Simulation summary

compound, symmetry, method, remark, top optical phonon [cm⁻¹]
PtNiZn3, C2/c, MACE-MPA-0 (machine-learned potential), without LO-TO splitting, 216